Nb5P3 (Pnma) was studied in rev-vdW-DF2, where its nearest-neighbor Nb-Nb distance equals 2.817 Å, its closest Nb-P contact equals 2.443 Å and its nearest-neighbor P-P distance equals 3.337 Å.

The reaction Hf(NEtMe)4 → Hf(NEtMe)3* + NEtMe* (Hf(NEtMe)4 = tetrakis(ethylmethylamido)hafnium) at a full inhibitor layer of butylphosphonic acid (bound by BuPO3H2 → PC4H10O3* + ½ H2; 5.4 per nm²), less one molecule per cell, on bare W(110) (1.48 nm² cell, gas at 10 Pa) was studied in transition-state theory on rev-vdW-DF2//r2SCAN+rVV10 (remark: not checked against measurements; a surface atom is drawn up, over an unknown barrier; from a constrained structure, not a true saddle; its electronic state is in doubt; the final products' energy is unknown; the inhibitors move aside, over an unknown barrier; the reference layer relaxed to a lower form; with estimated vibrations), where its log10 of the net turnover frequency in s⁻¹ at 150 °C, neglecting competing reactions equals -143.0, its log10 of the net turnover frequency in s⁻¹ at 250 °C, neglecting competing reactions equals -117.0 and its log10 of the net turnover frequency in s⁻¹ at 350 °C, neglecting competing reactions equals -99.3.

B20 PtGa (at the r2SCAN equilibrium geometry) was studied in PBEsol + Boltzmann transport with a constant mean free path (remark: the same calculation in r2SCAN missed its lab check), where its low-field ordinary Hall constant at 295 K (positive if hole-like) equals 12.4 ×10⁻¹⁰ m³/C.

a single Rh adatom on two layers of pseudomorphic Ir on Rh(111) was studied in transition-state theory on r2SCAN+rVV10 with PBEsol's prefactor (remark: not checked against measurements; the program warned about an electronic state; the slab's magnetism may be an artefact; the added element's arrangement is assumed), where its hopping rate per path in the easiest direction at 25 °C equals 6.8e+08 s⁻¹, its hopping rate per path in the easiest direction at 100 °C equals 3.5e+09 s⁻¹, its hopping rate per path in the easiest direction at 250 °C equals 2.2e+10 s⁻¹ and its hopping rate per path in the easiest direction at 400 °C equals 6.2e+10 s⁻¹.

Within RPBE//r2SCAN+rVV10, a rearranged form of amorphous SiO2 with F, after adsorbing 4.1 HF per nm² (1.45 nm² cell) (remark: a rebuilt layer, which a real surface needn't reach; one patch of a glass that a learned potential made) is found to have a modification-induced vacuum level shift, measured against the potential deep inside the slab of -0.34 eV.

Interstitial O in beta-Ga2O3 (C2/m) (charge +1, spin 1/2, about C1 symmetry, nucleus: Ga with 6 O at 1.90 to 2.03 Å, 2.0 Å from the atom with the most spin) was studied in DD-PBE0 on HSE06 geometries, where its C_Q(⁶⁹Ga) equals -5.52 MHz and its spin density integrated over the atom's Voronoi cell equals 0.001 electrons.

A Si atom (bonded to 4 O at 1.59 to 1.63 Å; 2.1 Å into the amorphous SiO2 from the interface) in a stack of amorphous La2O3 on amorphous SiO2 was studied in r2SCAN ΔSCF on HSE06 geometries (remark: atoms' shifts narrowly missed their lab check; one small model of the interface; the frozen core made Si's shifts 12% too large in test molecules), where its Si 2p XPS peak shift towards higher binding energy from the average position inside the amorphous SiO2 equals -0.40 eV.

Within rev-vdW-DF2//PBE0-D3(BJ), the gas-phase reaction Hacac → CH3C(O)CHC(CH2)OH + H (Hacac: acetylacetone (enol)) (remark: not checked against measurements) is found to have a ΔH_r(T = 298 K) of 374.6 kJ mol⁻¹.

the conversion of HCl and Ge(OH)3(OGeH3) to GeH3(OH) and GeCl(OH)3 in an aqueous medium (undissociated species, c = 1 mol/L, pure H2O as implicit solvent only) was studied in ωB97M-V/SMD//B3LYP-D4 (remark: checked against only a few measurements), where its Δ_rG(25 °C) equals -27.7 kJ mol⁻¹ and its E_el(products) − E_el(reactants) equals -28.1 kJ mol⁻¹.

Within r2SCAN + a wind-force scattering model, the jump of one solute Fe atom into a neighboring Au vacancy in Au (Fm-3m) (2.92 Å jump with fractional vector 0, 0.5, 0.5) (remark: this method missed its lab check; rough, as its electronic state may switch along the path; the functionals differ widely) is found to have an electron-wind coefficient K = Z*_wind ρ for current along the jump (negative for a push along the electron flow) of -121 micro-ohm cm.

A Zn atom (neighbours O at 1.93, 1.94 and 2.05 Å; H at 1.66 Å; nearest metal Zn at 2.92 Å; 1.66 Å from the defect) at interstitial H (charge -1; as H on metal; nearest metals Zn at 1.7 Å, In at 2.0 Å, In at 2.6 Å, Zn at 3.0 Å and Ga at 3.1 Å) in amorphous In-Ga-Zn oxide (In:Ga:Zn = 5:1:6) was studied in LAK on r2SCAN geometries (remark: such values missed their lab check; a learned potential made the glass; usually not the lowest form at this charge), where its ⁶⁷Zn NMR quadrupolar coupling parameter C_Q equals 9.2 MHz and its quadrupolar asymmetry equals 0.52.

the aqueous oxidation of the Si-Si bond of SiH(OH)-SiH2 in the ring SiH(OH)(SiH2)3 (a cluster model of amorphous silicon) by HO2⁻ (explicit solvation by 3 extra waters, 1 molar etchant, oxidation in more than one elementary step) was studied in B3LYP-D4/C-PCM (remark: this method missed its lab check), where its free energy difference at 25 °C between the two points that fix the ωB97M-V barrier (upper minus lower) equals 37.0 kJ mol⁻¹.

Within HSE06 hybrid DFT, C_S–V_S complex with both defects in the same S plane of free-standing monolayer 2H-MoS2 (remark: such values missed their lab check) is found to have a (-/2-) thermodynamic transition level above the valence band edge of 2.44 eV, a (-/2-) thermodynamic transition level below the conduction band edge of -0.22 eV and an absolute (-1/-2) transition level (vacuum level = 0) of -3.94 eV.

Fe_Se defect in a free-standing 2H-MoSe2 monolayer was studied in HSE06 hybrid DFT (remark: a hybrid suits the metal reservoir poorly; a lower bound, as the guest's own compounds aren't counted; not checked against measurements), where its ΔE_f, neutral charge state, Mo-rich, Fe supplied by bcc Fe equals 2.06 eV and its ΔE_f, neutral charge state, Se-rich, Fe supplied by bcc Fe equals 3.21 eV.

An In atom (with a share of the trapped electrons; neighbours O at 2.18, 2.19, 2.21, 2.24 and 2.40 Å; nearest metal In at 2.81 Å; 5.38 Å from the defect) at interstitial H (charge -1; as a hydroxyl; nearest metals Zn at 2.2 Å, Zn at 2.3 Å, Ga at 2.4 Å, In at 2.7 Å and In at 3.0 Å) in InGaZnO4 with an amorphous structure was studied in r2SCAN meta-GGA (remark: not checked against measurements; a learned potential made the glass; it may ionize in a larger cell; metals trap two of the electrons, and in HSE06 such forms are almost never as stable as charge +1; includes a lasting rearrangement of the glass; without the cell's charged background, about 0.2 eV higher per unit of positive charge; with the core hole its sign may differ), where its initial-state contribution to the In 1s binding energy shift from the average over In atoms in the defect-free film equals -0.02 eV and its initial-state In 1s core-level binding energy shift relative to the same atom in the defect-free structure equals 0.29 eV.

A Ga atom (neighbours O at 1.86, 1.87 and 1.87 Å; nearest metal Ga at 2.94 Å; 1.53 Å from the defect) with the most spin in its sphere at an O vacancy (charge +1; the missing O was bonded to 2 Ga and 1 Zn; nearest metals Ga at 1.5 Å, Zn at 2.3 Å, Ga at 2.4 Å, Ga at 3.0 Å and Zn at 3.5 Å) in amorphous GaZnO_x (Ga/Zn = 5/1) was studied in r2SCAN meta-GGA (remark: a learned potential made the glass; this form is never the stable one in HSE06), where its atomic s spin population ρ_s in the PAW sphere equals 0.144 electrons, its p-projected spin density integrated over the atomic PAW sphere equals 0.138 electrons and its d contribution to the atomic spin moment inside the PAW sphere equals 0.001 electrons.

The reaction C5H13O2Si* + H2 → C5H14O2Si + H* at a full inhibitor layer of trimethoxy(propyl)silane (bound by Si(nPr)(OMe)3 → SiC5H13O2* + CH3O*; 1.7 per nm²) on TiN(100) (clean surface) (lateral cell area: 1.78 nm²) was studied in optB88-vdW//r2SCAN+rVV10 (remark: r2SCAN+rVV10 missed its lab check on layers' densities and losses; a higher saddle may lie on the way), where its TS energy relative to separated reactants equals 1.59 eV.

monoclinic (P21/c) ZrO2 with In on 6.25% of the cation sites and Ta on 6.25% of the cation sites (stress-free, one quasi-random Zr28In2Ta2O64 cell) was studied in HSE06 hybrid DFT (remark: not checked against measurements), where its shortest cell edge in the pseudocubic setting equals 5.143 Å, its intermediate pseudocubic lattice constant equals 5.187 Å and its longest pseudocubic lattice parameter equals 5.323 Å.

ordered Mg0.75Hg0.25 (R32) (at the r2SCAN equilibrium geometry) was studied in r2SCAN meta-GGA, where its a-axis ρ₀λ figure of merit in the constant-mean-free-path approximation equals 17.0 ×10⁻¹⁶ Ω m², its (ρ₀λ)_c, constant mean free path equals 18.7 ×10⁻¹⁶ Ω m² and its resistivity-mean free path product ρλ in the constant-λ approximation (from the orientationally averaged conductivity) equals 17.5 ×10⁻¹⁶ Ω m².

the gas-phase reaction Hf(NMe2)4 + NH3 → Hf(NH2)(NMe2)3 + HNMe2 was studied in r2SCAN-D4//PBE0-D3(BJ) (remark: not checked against measurements; the saddle lies below the separated products; the barrier from the reactants' complex may be much higher), where its one-step activation enthalpy at 298 K relative to the separated reactants equals 3.7 kJ mol⁻¹.

Within r2SCAN+rVV10, the reaction Mo(CO)6 → Mo(CO)5* + CO at a full inhibitor layer of ethanol (bound by EtOH + OH* → C2H5O* + H2O; 5.4 per nm²) on amorphous Al2O3 film surface with an areal OH density of 7.2/nm² (lateral cell area: 1.11 nm²) (remark: a surface atom is drawn up, over an unknown barrier; an unconfirmed saddle; one patch of a glass that a learned potential made; the slab has a lower form) is found to have a reacting Mo···O separation at the transition state of 2.82 Å and a reacting Mo···C separation at the transition state of 3.08 Å.

Within PBE0-D3(BJ) on r2SCAN+rVV10 geometries, the reaction Al-N + H2O → Al-OH + H-N of one molecule with one Al-N bond in amorphous-phase Al3O3N (at a representative 1.89 Å Al–N bond, with the attacked Al coordinated by 2 O and 2 N, and the leaving N by 4 Al at 95°, 105° and 127° to that bond) (remark: a learned potential made the glass) is found to have a calculated band gap at Γ of the host cell before the molecule is added of 5.47 eV.

Within RPBE//rev-vdW-DF2, the reaction Ir(MeCp)* + H* → Ir* + MeCpH* on Ir(111) (MeCpH: 1-methylcyclopentadiene) (remark: this method puts whole depositions too far uphill) is found to have an energy change of the surface reaction, each species adsorbed on its own of 1.72 eV.

H2O* dissociation into OH* and H* on the Si-terminated (112) surface of tetragonal MoSi2 with 12.1 preadsorbed O atoms per nm² (simulation cell of 1.24 nm² in the surface plane) was studied in RPBE//rev-vdW-DF2 (remark: the surface itself rearranges; the layer has a lower arrangement that the search missed; may include a further rebuilding of the surface), where its E_a from the adsorbed reactant equals 0.84 eV.

Within ωB97X-D3(BJ), gaseous SnH2Me⁻ (singlet, anion of: dihydrido(methyl)tin) is found to have a ZPVE of 1.259 eV, a harmonic wavenumber of the lowest-frequency vibration of 143 cm⁻¹ and a highest normal-mode frequency (harmonic) of 3116 cm⁻¹.

Within CCSD(T)//ωB97X-D3(BJ), the gas-phase dissociation InMeCl → InMe + Cl (remark: not checked against measurements) is found to have a bond dissociation energy at 0 K of 2.68 eV.

gaseous SbHMe⁻ (singlet, anion of: hydrido(methyl)antimony) was studied in ωB97X-D3(BJ), where its Sb–H interatomic distance (central atom to ligand) equals 1.726 Å, its R_Sb–C equals 2.203 Å and its bond angle ∠(C–Sb–H) equals 93 degrees.

Within DD-PBE0 on HSE06 geometries, interstitial C next to interstitial O in diamond cubic Si (Fd-3m) (charge +1, spin 1/2, about Cs symmetry, nucleus: Si with 4 Si at 2.32 to 2.36 Å, 3.38 Å from the atom with the most spin, mean of 2 alike) (remark: sensitive to the k-mesh) is found to have a spin density integrated over the atom's Voronoi cell of 0.038 electrons.

an interstitial N2 molecule in a-InZnO with In:Zn = 5:1 (site: beside a void, form at q = 0: N2 molecule, metal bonds: none on either N, E_C − E_F = 0 eV, reference: N2(g)) was studied in HSE06 hybrid DFT (remark: a learned potential made the glass; not checked against measurements; without dispersion; one site in one model), where its charged-state formation energy (q = 0) equals 0.77 eV.

Within PBE0-D3(BJ)//ωB97X-D3(BJ), the gas-phase dissociation GeCl2(SMe2) → GeCl2 + Me2S (remark: not checked against measurements) is found to have a bond dissociation energy at 0 K of 0.90 eV.

Within HSE06 on r2SCAN geometries, an O atom (bonded to 4 In; 3.22 Å from the defect) at an O vacancy holding two H (charge +2; as one H on metal and a hydroxyl; the missing O was bonded to 3 In; nearest metals In at 1.8 Å, In at 2.5 Å, In at 2.7 Å, Zn at 3.3 Å and In at 3.5 Å) in a-InGaZnO (In:Ga:Zn = 3:1:1) (remark: such values missed their lab check; a learned potential made the glass) is found to have an oxygen-17 quadrupolar coupling C_Q of -2.07 MHz.

Within r2SCAN meta-GGA, an O atom (bonded to 1 In, 1 Ga and 2 Zn; 3.87 Å from the defect) at an O vacancy holding one H (charge -1; as H on metal; the missing O was bonded to 3 In and 1 Zn; nearest metals In at 1.7 Å, Zn at 2.1 Å, In at 2.5 Å, In at 2.6 Å and In at 3.4 Å) in amorphous In-Ga-Zn oxide (In:Ga:Zn = 5:1:3) (remark: not checked against measurements; a learned potential made the glass; it may ionize in a larger cell; metals trap two of the electrons, and in HSE06 such forms are almost never as stable as charge +1; without the cell's charged background, about 0.2 eV higher per unit of positive charge; with the core hole its sign may differ) is found to have an initial-state contribution to the O 1s binding energy shift from the average over O atoms in the defect-free film of 0.01 eV and an initial-state O 1s core-level binding energy shift relative to the same atom in the defect-free structure of 0.09 eV.